[r²SCAN] Si: the Si(001) surface with 1 Cl, 1 F and 2 H added, structure 5239c7: ΔE vs. initial structure = 0.05 eV